First-principles data

•Ge≡Si3 dangling-bond center close to the SiO$_{2}$/relaxed Si$_{0.75}$Ge$_{0.25}$(001) interface, 0.5 Å into the Si0.75Ge0.25 from interface 2, total charge 0, reaction: Ge• + HCl → Ge-Cl + H by r2SCAN+rVV10 (remark: one path at one site in one model; the released atom ends up bonded, not free; not checked against measurements) → initial-state energy on the reaction path, measured from the bare neutral dangling bond and isolated HCl -0.29 eV, relative energy of the transition state (zero: separated neutral dangling bond and HCl gas molecule) 0.53 eV, energy of the final state with respect to the neutral dangling bond plus free HCl -0.18 eV
polar Pca2_1 Hf$_{0.5}$Zr$_{0.5}$O$_{2}$(001) slab between the N faces of two TiN(111) electrodes shorted together, 8 cation planes thick, ordered alloy, rock-salt TiN strained to fit the film, abrupt single-domain model, polarization counted from cubic fluorite, with 1/2 O added and 1/2 H added for each outermost cation at its top interface by PBEsol on r2SCAN+rVV10 geometries (remark: not checked against measurements; an electrode reconstructed) → difference in electron barrier height averaged over both contacts (upward minus downward polarisation) -1.45 eV, energy per unit area for upward polarization relative to downward 0.35 J/m2
gas-phase dissociative electron attachment e⁻ + YCl3(PMe3) → YCl2(PMe3) + Cl⁻ by r2SCAN-D4//ωB97X-D3(BJ) (remark: not checked against measurements) → 0 K thermochemical limit for the reaction 2.18 eV
cubic zinc monosulfide, P$_\text{S}$ defect, spin state with total moment 0 μB for defect charge +3 and 1 μB for defect charge +2 by HISS (remark: it has rearranged away from the named sites; a lower electronic state was found; one charge is never the lowest (negative U); one vibration describes it poorly; such barriers missed their lab check, and real ones can be far lower) → Marcus electron-capture barrier, q = +3 0.36 eV, classical barrier for hole capture at charge state +2 (configuration-coordinate diagram) 0.63 eV, non-radiative hole-capture barrier by Marcus theory, starting from charge state +2 0.33 eV